Simulation summary

r²SCAN+U predicts that Ba$_5$Y$_8$Mn$_4$O$_{21}$ (space group I4/m) has a Ba-projected mean phonon frequency of 98 cm⁻¹, an Y-projected mean phonon frequency of 195 cm⁻¹, a Mn-projected mean phonon frequency of 226 cm⁻¹ and an O-projected mean phonon frequency of 357 cm⁻¹.